Calculated properties

compound, symmetry, system, method, remark, result
Nb2TaMoS4Se4, -, two-dimensional structure, WC, doubtful: it includes the strain energy of another functional's geometry, energy of mixing from NbMoS2Se2 and NbTaS2Se2 as such sheets 3.085 meV/atom
AlBN2, P3m1, "(11-20) surface, 5.7 Å film", DFT (LDA), -, electron affinity 2.99 eV
W4Mo, C2/m, -, DFT-PBEsol, -, shortest distance between two atoms 2.723 Å
BaNi2As2, C2/m, "(001) surface, film thickness 11.7 Å", DFT-PBEsol, -, work function 4.23 eV
Co2ZnGe, Fm-3m, -, DFT-PBEsol, -, formation energy -0.20 eV per atom
Al4Ga2PAs2Sb3, Pm, -, DFT-PBEsol, doubtful: it includes the strain energy of another functional's geometry, energy of mixing from Ga6PAs2Sb3 and Al6PAs2Sb3 in the Pm structure 8.474 meV/atom
chalcopyrite MgSiN2, -, -, DFT-PBE, doubtful: it includes the strain energy of another functional's geometry, formation energy -1.15 eV per atom
IrPt, Pmmn, "(010) surface, film thickness 9.6 Å", DFT-PBE, -, work function 5.59 eV
TiVTe4, P2/m, "two-dimensional structure, number of layers: 1", rVV10, -, work function 5.00 eV
wurtzite SiC, -, "neutral carbon vacancy, +1.5% biaxial (0001) strain, 36-atom supercell, C-rich conditions", PET-OMAD-S (machine-learned potential), -, formation energy 3.48 eV
Pd12ZrGe2Si3, P-6, -, DFT (r2SCAN), -, formation energy -0.63 eV per atom
InAs, -, "neutral native arsenic interstitial, supercell of 32 atoms", DFT-PBEsol, -, largest shift of a host atom 1.381 Å